Computed values

According to Boltzmann equation in PET-MAD, on a structure that the potential relaxed and DFT didn't, HfPtO₄ (I4₁md) (temperature: 300, grain: 20) has an isotropic average of the lattice thermal conductivity κ_l at 300 K from MLP-based BTE calculations of 16.28 W/mK, a highest principal lattice thermal conductivity at 300 K from the Peierls–Boltzmann equation with a machine-learned force field of 19.39 W/mK, a phonon thermal conductivity κ_ph in the direction where it is lowest, from the Boltzmann equation with an ML potential at 300 K of 14.72 W/mK, a κ_L anisotropy (max/min) at 300 K from the phonon BTE with an ML potential of 1.32, a Tr(κ_L)/3 of the isotope-pure crystal at 300 K from the phonon Boltzmann equation with an ML interatomic potential of 16.37 W/mK and a phonon ⟨Γ/ω⟩ at 300 K (MLIP, BTE) of 1.0 %.

According to Boltzmann equation in PET-MAD (on a structure that the potential relaxed and DFT didn't), La₂CaO₂Se₂ (R3̄m) (temperature: 300) has an isotropic average of the lattice thermal conductivity κ_l at 300 K from MLP-based BTE calculations of 6.30 W/mK, a highest principal lattice thermal conductivity at 300 K from the Peierls–Boltzmann equation with a machine-learned force field of 6.80 W/mK, a phonon thermal conductivity κ_ph in the direction where it is lowest, from the Boltzmann equation with an ML potential at 300 K of 5.30 W/mK, a κ_L anisotropy (max/min) at 300 K from the phonon BTE with an ML potential of 1.29, a Tr(κ_L)/3 of the isotope-pure crystal at 300 K from the phonon Boltzmann equation with an ML interatomic potential of 6.50 W/mK and a phonon ⟨Γ/ω⟩ at 300 K (MLIP, BTE) of 1.7 %.